Calculated properties

With DFT-r2SCAN, we obtain for InZrN [P3m1] a volume per atom of 16.8 Å³ per atom. Calculations on ZrW₂O₇ [P2₁/c] with r2SCAN+rVV10 yield a volume per atom of 11.6 Å³ per atom.